Simulation summary

binary-encounter-Bethe (BEB) theory on Hartree-Fock orbitals with an ωB97M-V threshold gives gaseous SiMe2I2 (name: diiododimethylsilane) (remark: this method missed its lab check) a peak electron-impact TICS of 18.9 Å².
binary-encounter-Bethe (BEB) theory on Hartree-Fock orbitals with an ωB97M-V threshold predicts that gaseous Al(OiPr)2 (name: diisopropoxoaluminium) (remark: this method missed its lab check) has a peak electron-impact TICS of 21.2 Å².
binary-encounter-Bethe (BEB) theory on G0W0 levels//ωB97X-D3(BJ) predicts that gaseous Ru(EtCp)(CO) (name: carbonyl(ethylcyclopentadienyl)ruthenium) (remark: not checked against measurements) has a peak electron-impact TICS of 28.6 Å² and an E(σ_max) for electron-impact ionization of 73 eV.
binary-encounter-Bethe (BEB) theory on Hartree-Fock orbitals with an ωB97M-V threshold gives gaseous AlMe(acac) (name: (acetylacetonato)(methyl)aluminium) (remark: this method missed its lab check) a peak electron-impact TICS of 19.5 Å².
binary-encounter-Bethe (BEB) theory on G0W0 levels//ωB97X-D3(BJ) gives gaseous AlMe2(hmds) (name: (bis(trimethylsilyl)amido)dimethylaluminium) (remark: this method missed its lab check) a peak electron-impact TICS of 38.1 Å².
binary-encounter-Bethe (BEB) theory on G0W0 levels//ωB97X-D3(BJ) gives gaseous BBrI2 (name: bromodiiodoborane) (remark: this method missed its lab check) a peak electron-impact TICS of 17.0 Å².
binary-encounter-Bethe (BEB) theory on G0W0 levels//ωB97X-D3(BJ) predicts that gaseous N2H (name: diazenyl radical) (remark: this method missed its lab check) has a peak electron-impact TICS of 3.70 Å².
binary-encounter-Bethe (BEB) theory on G0W0 levels//ωB97X-D3(BJ) gives gaseous WF2Cl4 (name: tetrachlorodifluorotungsten) (remark: not checked against measurements) a peak electron-impact TICS of 19.7 Å² and an E(σ_max) for electron-impact ionization of 78 eV.
binary-encounter-Bethe (BEB) theory on Hartree-Fock orbitals with an ωB97M-V threshold gives gaseous VCl3(OSiMe3) (name: trichloro(trimethylsiloxo)vanadium) (remark: not checked against measurements; its ionization threshold is unsure) a peak electron-impact TICS of 24.0 Å² and an E(σ_max) for electron-impact ionization of 76 eV.
binary-encounter-Bethe (BEB) theory on G0W0 levels//ωB97X-D3(BJ) gives gaseous PO(OMe) (name: methoxooxophosphorus) (remark: this method missed its lab check) a peak electron-impact TICS of 9.02 Å².
binary-encounter-Bethe (BEB) theory on G0W0 levels//ωB97X-D3(BJ) gives gaseous SiCl3(NHMe) (name: trichloro(methylamino)silane) (remark: this method missed its lab check) a peak electron-impact TICS of 18.1 Å².
binary-encounter-Bethe (BEB) theory on G0W0 levels//ωB97X-D3(BJ) predicts that gaseous CuCl(NCMe) (name: (acetonitrile)chlorocopper) (remark: not checked against measurements) has a peak electron-impact TICS of 13.3 Å² and an E(σ_max) for electron-impact ionization of 94 eV.
binary-encounter-Bethe (BEB) theory on G0W0 levels//ωB97X-D3(BJ) predicts that gaseous IrClBr2 (name: dibromochloroiridium) (remark: not checked against measurements) has a peak electron-impact TICS of 18.1 Å² and an E(σ_max) for electron-impact ionization of 66 eV.
binary-encounter-Bethe (BEB) theory on Hartree-Fock orbitals with an ωB97M-V threshold predicts that gaseous SiH(NEt2) (name: (diethylamido)hydridosilicon) (remark: this method missed its lab check) has a peak electron-impact TICS of 16.5 Å².
binary-encounter-Bethe (BEB) theory on G0W0 levels//ωB97X-D3(BJ) predicts that gaseous BF2I (name: difluoroiodoborane) (remark: this method missed its lab check) has a peak electron-impact TICS of 8.48 Å².
binary-encounter-Bethe (BEB) theory on Hartree-Fock orbitals with an ωB97M-V threshold predicts that gaseous ICl2 (name: iodine dichloride) (remark: this method missed its lab check; its ionization threshold is unsure) has a peak electron-impact TICS of 10.9 Å².
binary-encounter-Bethe (BEB) theory on G0W0 levels//ωB97X-D3(BJ) predicts that gaseous Ni(C2Me2)(CO)2 (name: (2-butyne)dicarbonylnickel) (remark: not checked against measurements) has a peak electron-impact TICS of 20.2 Å² and an E(σ_max) for electron-impact ionization of 91 eV.
binary-encounter-Bethe (BEB) theory on G0W0 levels//ωB97X-D3(BJ) gives gaseous CFBr2 (name: dibromofluoromethyl radical) (remark: this method missed its lab check) a peak electron-impact TICS of 10.8 Å².
binary-encounter-Bethe (BEB) theory on G0W0 levels//ωB97X-D3(BJ) predicts that gaseous MoF4(NH2) (name: amidotetrafluoromolybdenum) (remark: not checked against measurements) has a peak electron-impact TICS of 11.7 Å² and an E(σ_max) for electron-impact ionization of 106 eV.
binary-encounter-Bethe (BEB) theory on G0W0 levels//ωB97X-D3(BJ) gives gaseous InMe(OMe)2 (name: dimethoxo(methyl)indium) (remark: this method missed its lab check) a peak electron-impact TICS of 17.6 Å².
binary-encounter-Bethe (BEB) theory on G0W0 levels//ωB97X-D3(BJ) gives gaseous MoF5(hmds) (name: (bis(trimethylsilyl)amido)pentafluoromolybdenum) (remark: not checked against measurements) a peak electron-impact TICS of 36.0 Å² and an E(σ_max) for electron-impact ionization of 84 eV.
binary-encounter-Bethe (BEB) theory on G0W0 levels//ωB97X-D3(BJ) predicts that gaseous C2H5 (name: ethyl radical) (remark: this method missed its lab check) has a peak electron-impact TICS of 6.14 Å².
binary-encounter-Bethe (BEB) theory on Hartree-Fock orbitals with an ωB97M-V threshold gives gaseous SiF(OMe) (name: fluoro(methoxo)silicon) (remark: this method missed its lab check) a peak electron-impact TICS of 7.70 Å².
binary-encounter-Bethe (BEB) theory on G0W0 levels//ωB97X-D3(BJ) predicts that gaseous InBr3(PMe3) (name: tribromo(trimethylphosphine)indium) (remark: this method missed its lab check) has a peak electron-impact TICS of 30.1 Å².